{"compound": "a single Mg adatom at a B step (with a triangular microfacet) of Cu(111)", "method": "transition-state theory on r2SCAN+rVV10", "remark": "this method missed its lab check on barriers", "step-edge diffusion hop rate per path along the lower side of the step at 25 °C [s⁻¹]": 3.4e+09, "step-edge diffusion hop rate per path along the lower side of the step at 100 °C [s⁻¹]": 1.3e+10, "step-edge diffusion hop rate per path along the lower side of the step at 250 °C [s⁻¹]": 6.1e+10}